Task: estimate the r2SCAN on HSE06 geometries result for a silicon-on-hafnium substitution adjacent to a silicon-on-hafnium substitution in polar orthorhombic HfO2 (space group Pca21) (charge -1, spin 1/2, about C1 symmetry, nucleus: O with 1 Si at 1.67 Å and 2 Hf at 2.05 to 2.24 Å, 1.67 Å from the atom with the most spin) (remark: this charge is never the stable one; the electron may be partly the host's own).
Answer: net spin on the atom (in its Voronoi cell) 0.043 electrons

Task: estimate the HSE06 result for an arsenic-on-silicon substitution adjacent to a titanium-on-silicon substitution in 4H-SiC (space group P63mc) (4H polytype, charge 0, spin 1/2, on the hexagonal site of Si and the quasi-cubic site of Si, about Cs symmetry, nucleus: Ti with 4 C at 2.01 to 2.13 Å, part of the defect and with the most spin).
Answer: net spin on the atom (in its Voronoi cell) 0.801 electrons, net s spin on the atom (in its PAW sphere) 0.007 electrons, net p spin on the atom (in its PAW sphere) 0.006 electrons and net d spin on the atom (in its PAW sphere) 0.738 electrons